DFT results

Compound; Symmetry; System; Method; ΔE vs. the undeformed cell [meV per atom]; Mean in-plane stress σ∥ (positive = tensile) [GPa]
monoclinic Tl3TeBr; C2/m; (100) biaxial strain, ε∥ = +3%, ε⊥ = 0; DFT-r2SCAN; 7.523; 0.996